Computed values

According to PBEsol ΔSCF on r2SCAN+rVV10 geometries, an F atom (bonded to C; F-C 1.31 Å; one of 2 alike) of intact adsorbed hexafluoroacetylacetone (enol) on monoclinic HfO2(001) after fluorination, with 7.6 F atoms/nm² in bridge sites (0.95 nm⁻² coverage) (remark: its lab check passed, but had no case like this; one of several forms of this termination; the surface is metastable, as it has a lower form; at best metastable, as a reacted form is lower) has a F 1s binding energy (referenced to the vacuum level of the adsorbate-free surface, calibrated to one measured line) of 694.22 eV.
At the hybrid DFT (HSE06) level, an interstitial Ta atom in GaAs (charge +1, spin 1, about C3v symmetry, nucleus: As with 4 Ga at 2.47 to 2.55 Å and 1 Ta at 2.83 Å, 2.83 Å from the atom with the most spin, mean of 3 alike) (remark: the isotropic part lacks core polarization; in a test radical the isotropic part was over 25% off the all-electron value) shows an isotropic part of the ⁷⁵As hyperfine interaction of -1.01 MHz and a b(⁷⁵As) (anisotropic hf term, A∥ = a + 2b) of 16.5 MHz.
At the DD-r2SCAN + one-dimensional multiphonon theory with HSE06 coupling level, Rh on In's site in zinc-blende InP in F-43m (net spin 0 μB at charge +2 and 1 μB at charge +1) (remark: such values missed their lab check badly, and real capture can be far faster) shows a hole trapping cross-section at room temperature, direct multiphonon mechanism, trap charge +1 before capture of 2.5e-15 cm².
According to hybrid DFT (HSE06), interstitial C near the interface of nitrided SiO2 on the polar faces of 4H-SiC (5.6 Å into the amorphous SiO2 from interface 2, the C face, (000-1), of 4H-SiC against nitrided SiO2, bonded to 2 O + 1 Si at charge +2, bonded to 1 O + 2 Si at charge -2) (remark: one site in one model) has a M_tot (spin) for charge state +1 of 1 Bohr magnetons, a d_min of the C atom (bond to O, q = +1) of 1.330 Å, an IAO charge of the C atom, charge state +1 of 0.03 e and a largest local magnetic moment by Hirshfeld analysis, on C, charge state +1 of 0.55 Bohr magnetons.
At the r2SCAN on HSE06 geometries level, the complex formed by Al substituting for Ge and Al substituting for Ge in α-quartz GeO2 in No. 152 (charge -1, spin 1/2, about C1 symmetry, nucleus: O with 1 Ge at 1.70 Å and 1 Al at 1.72 Å, 2.88 Å from the atom with the most spin) shows a ¹⁷O quadrupolar coupling constant C_Q of -5.85 MHz and a net unpaired spin inside the atomic Voronoi polyhedron of 0.044 electrons.
At the rev-vdW-DF2 level, an ordered monolayer of the silanetriol C4H12O3Si (O-H* + R-Si(OH)3 → O-Si(OH)2R* + H2O, R = butyl) on (0001) face of 4H-SiC fully covered with OH, one on each surface Si atom (remark: not checked against measurements; on the hexagonally stacked one of this polytype's two terraces; the silanes aren't cross-linked; a small difference, which magnifies errors) shows a reaction energy per additional molecule as coverage goes from 3.49 to 4.07 nm⁻² (negative if favourable) of -0.3 eV and a reaction energy per additional molecule as coverage goes from 4.07 to 4.88 nm⁻² (negative if favourable) of 2.5 eV.
At the rev-vdW-DF2 + harmonic transition-state theory level, outward migration of C at the γ-TiAl(110) surface with Al termination (indices of the four-atom cell, 1.5 C atoms/nm², from its most stable site up to 2.15 Å deep to that on the surface) (remark: not checked against measurements) shows a log₁₀ k (T = 200 °C, k in s⁻¹) of -10.2, a log₁₀ k (T = 300 °C, k in s⁻¹) of -6.1 and a log₁₀ k (T = 400 °C, k in s⁻¹) of -3.2.
At the PBE0-D3(BJ)//ωB97X-D3(BJ) level, gaseous Cu(MeCp)2 (name: bis(methylcyclopentadienyl)copper) (remark: not checked against measurements) shows a vertical IP of 6.84 eV, an EA (vertical) of 1.45 eV and an EA_ad of 1.89 eV.
According to r2SCAN+rVV10, monoclinic (P21/c) HfO2 with Lu on 6.25% of the cation sites and compensating vacancies on 1.56% of the O sites (clamped to the polar phase's (001) plane at -2% biaxial strain, in its own lowest orientation, one quasi-random Hf30Lu2O63 cell) has an average Bader charge of Lu of 2.19 e, an average Bader charge of Hf of 2.71 e and an average Bader charge of O of -1.36 e.
According to PBEsol on HSE06 geometries, Re substituting for Al in α-Al2O3 in No. 167 (charge -1, spin 1/2, about C1 symmetry, nucleus: Al with 6 O at 1.81 to 1.99 Å, 3.51 Å from the atom with the most spin) (remark: the isotropic part lacks core polarization) has an isotropic component of the aluminum-27 hyperfine interaction of 7.59 MHz and a ²⁷Al anisotropic hyperfine constant b (A∥ = a + 2b) of 0.81 MHz.
According to transition-state theory on PBEsol with r2SCAN+rVV10's prefactor, a single Mo adatom on Al(111) with Si in a quarter of its top layer (remark: not checked against measurements; the adatom is metastable, as it's lower once it enters or rearranges the surface; the added element's arrangement is assumed; the prefactor is assumed, and may be tenfold off) has a rate per path of the adatom exchange mechanism with a surface-layer atom at 25 °C of 1.4e+10 s⁻¹, a rate per path of the adatom exchange mechanism with a surface-layer atom at 100 °C of 5.2e+10 s⁻¹ and a rate per path of the adatom exchange mechanism with a surface-layer atom at 250 °C of 2.3e+11 s⁻¹.
At the r2SCAN on r2SCAN+rVV10 geometries level, a C atom (bonded to 2 O and C) of intact adsorbed acetic acid on bare anatase TiO2(101) (coverage 0.86 per nm²) shows a ground-state Bader charge of C of 1.62 e.
At the r2SCAN+rVV10 level, a surface Si atom (bonded to 3 Co and 2 Si, and to I and Ti of the adsorbate; level with the adsorbate-free surface's top heavy atom; one of 2 alike) beside intact adsorbed TiI4 on CoSi2(111) without adsorbates, its outer trilayer consisting of one Co plane between two Si planes (0.91 nm⁻² coverage) (remark: partly dissociated, with a bond stretched by over 18%; at best metastable, as a reacted form is lower) shows a smallest bonded Si–Co distance of 2.19 Å, a maximum Si–Co bond length of 2.31 Å, a lower end of the Si–Si bond-length range of 2.56 Å, a longest Si-Si bond distance of 2.60 Å, a d(Si–I_ads) of 2.74 Å and a d(Si–Ti_ads) of 2.81 Å.
According to TASK on r2SCAN geometries, H-substituted Zn2SnO4 (P4122) (1.56% O-site substitution, [H] = 7.7×10²⁰ cm⁻³) (periodic neutral doping, mixed 3 Zn / 1 Sn neighbour shell, cell fixed at the r2SCAN lattice of the undoped host, site symmetry 1, no SOC) (remark: the same calculation in HSE06 missed its lab check) has a conduction-electron optical mass m_opt of 0.523 mₑ and a Drude plasma frequency of 1.43 eV.
According to hybrid DFT (HSE06), interstitial O near the interface of ZrO2/SiO2 on Si(001) (0.9 Å into the amorphous SiO2 from interface 1, the upper (001) face of Si against SiO2, bonded to 2 Si at charge +1, bonded to 2 Si at charge -2) (remark: one site in one model; a metastable level; its rebonding leaves an atom further out short of a bond; the defect moves or rebonds away from this site; not converged with the cell's size; this method missed its lab check) has a defect level for the vertical transition from charge 0 to -1, measured from the silicon valence band edge of 0.93 eV, an E_rel (q: 0 → -1, after the vertical transition) of 0.18 eV, a defect level for the vertical transition from charge -1 to 0, measured from the silicon valence band edge of 0.58 eV, an E_rel (q: -1 → 0, after the vertical transition) of 0.17 eV and a ΔQ = (Σ m_i ΔR_i²)^½ between charge states 0 and -1 of 1.8 amu^½ Å.
According to transition-state theory on r2SCAN+rVV10, one triplet O2 molecule in amorphous SiOₓ with x = 1.5 (modelled as Si44O66) (at one cell's bottleneck, in a ring of 7 Si and 5 O atoms, centred 1.99 Å from the nearest atom of the undisturbed glass, closest contact O to O 2.43 Å) (remark: not checked against measurements; the glass is a bond-switching model; the search can miss sites where the gas takes an electron or reacts; uncertain by an order of magnitude or more; a real film may be far more permeable) has a log_10 of the 25 °C dilute-gas permeability through that cell, expressed in mol s⁻¹ m⁻¹ Pa⁻¹ of -32.1, a log_10 of the 200 °C dilute-gas permeability through that cell, expressed in mol s⁻¹ m⁻¹ Pa⁻¹ of -26.0, a log_10 of the 400 °C dilute-gas permeability through that cell, expressed in mol s⁻¹ m⁻¹ Pa⁻¹ of -22.8 and a log_10 of the 900 °C dilute-gas permeability through that cell, expressed in mol s⁻¹ m⁻¹ Pa⁻¹ of -19.4.